| crystal | symmetry | system | method | lowest q = 0 optical phonon frequency ν$_{opt}$ (minus sign if imaginary) [cm-1] |
|---|---|---|---|---|
| Co3RuGeSi3 | R3 | - | MACE-MPA-0 (machine-learned potential) | 140.1 |
| In$_7$Pd$_2$Sn$_3$ | P3m1 | - | PET-OMat-S (machine-learned potential) | 24.17 |
| fluorite-type Al$_2$Cu | - | - | DFT-PBEsol | 263.9 |
| CdI2 | R-3m | - | rVV10 | 18.02 |
| C$_2$GeSi | R3m | - | SevenNet-0 (machine-learned potential) | 200.8 |
| AlNi$_2$SbTi$_2$ | R3m | - | PET-OMat-S (machine-learned potential) | 128.2 |
| rutile germanium oxide | P4$_2$/mnm | +2% biaxial strain in the (001) plane | DFT-PBE | 159.1 |
| PtW | P4/mmm | -1.5% uniaxial strain along [110] | PET-OMat-S (machine-learned potential) | 95.10 |
| Zn4HfSnO8 | P2/m | - | MACE-MPA-0 (machine-learned potential) | 47.83 |
| Cd$_3$SSe$_2$ | P3m1 | - | DFT-PBE | 29.62 |
| CuMo$_3$TaW | R3m | - | EAM (force field) | 40.56 |
| marcasite-type ruthenium diarsenide | - | - | RPBE | 123.7 |